DFT results

| compound | space group | functional | E_f [eV per atom] |
|---|---|---|---|
| RbKHgP (rubidium potassium mercury phosphide) | P6₃mc, no. 186 | PBEsol | -0.12 |
| RuCu | P4/mmm | PET-OMAD-S (machine-learned potential) | 0.40 |
| Y₂VPt₃ intermetallic | R3̄m, no. 166 | PET-OMat-S (machine-learned potential) | -0.94 |
| La2ZrN3 | P-3m1 | mBEEF | -1.60 |